DFT results

| compound | space group | functional | vacuum potential step across an isolated monolayer [eV] |
|---|---|---|---|
| Bi2GeS4 | R-3m | r2SCAN+rVV10 | 0.00 |